Simulation summary

(110)-oriented Hg2 Se1 Te1 surface (I$\bar{4}$2d, #122), 9.0 Å thin film; DFT (PBEsol); electron affinity (EA) 4.5 eV
CaAl2Te4 (P4/nbm), (100) surface, 8.0 Å film; r2SCAN+D4; electron affinity (EA) 3.6 eV
(11$\bar{2}$0)-oriented Cd2 S2 Te1 Zn1 surface (P3m1, #156), 10.4 Å thin film; PBEsol+D3(BJ); electron affinity (EA) 4.2 eV
(110)-oriented Br5 Fr4 Tl1 surface (I4, #79), 16.0 Å thin film; LAK; electron affinity (EA) 1.1 eV